{"compound": "V₂O₅", "space_group": "No. 62", "method": "hybrid DFT (HSE06)", "ε_inf": 4.40, "refractive index n": 2.10, "birefringence magnitude": 0.337, "normal-incidence reflectance below the band gap": 0.126, "electronic polarizability α_e [Å³ per formula unit]": 11.0, "observed": "V2O5 (Pmmn): electronic permittivity = 4, refractive index = 2.42"}
{"compound": "Mg₂ScCr₃S₈", "space_group": "No. 166", "method": "hybrid DFT (HSE06)", "ε_inf": 6.24, "refractive index n": 2.50, "birefringence magnitude": 0.090, "normal-incidence reflectance below the band gap": 0.183, "electronic polarizability α_e [Å³ per formula unit]": 41.5}
{"compound": "RbLuS₂", "space_group": "No. 166", "method": "r2SCAN and r2SCAN+rVV10", "ε_inf": 4.57, "ionic permittivity": 6.11, "refractive index n": 2.14, "birefringence magnitude": 0.213, "normal-incidence reflectance below the band gap": 0.132, "electronic polarizability α_e [Å³ per formula unit]": 13.3}
{"compound": "CsTi₃O(PO₄)(P₂O₇)₂", "space_group": "No. 8", "method": "DFT (r2SCAN)", "ε_inf": 3.20, "ionic permittivity": 8.46, "refractive index n": 1.79, "birefringence magnitude": 0.023, "normal-incidence reflectance below the band gap": 0.080, "electronic polarizability α_e [Å³ per formula unit]": 41.0}
{"compound": "orthoferrite TmFeO₃", "method": "hybrid DFT (HSE06)", "ε_inf": 4.93, "refractive index n": 2.22, "birefringence magnitude": 0.060, "normal-incidence reflectance below the band gap": 0.144, "electronic polarizability α_e [Å³ per formula unit]": 7.42}
{"compound": "Ba₂Zn₂O₂TeSe", "space_group": "No. 156", "method": "DFT (r2SCAN)", "ε_inf": 5.25, "ionic permittivity": 6.39, "refractive index n": 2.29, "birefringence magnitude": 0.288, "normal-incidence reflectance below the band gap": 0.154, "electronic polarizability α_e [Å³ per formula unit]": 27.4}
{"compound": "AgBSe₂", "space_group": "No. 12", "method": "hybrid DFT (HSE06)", "ε_inf": 5.27, "refractive index n": 2.29, "birefringence magnitude": 0.306, "normal-incidence reflectance below the band gap": 0.154, "electronic polarizability α_e [Å³ per formula unit]": 13.5}
{"compound": "CrWO3", "space_group": "P21/c", "method": "r2SCAN+U and HSE06", "ε_inf": 8.41, "ionic permittivity": 5.63, "refractive index n": 2.90, "birefringence magnitude": 0.585, "normal-incidence reflectance below the band gap": 0.237, "electronic polarizability α_e [Å³ per formula unit]": 9.53}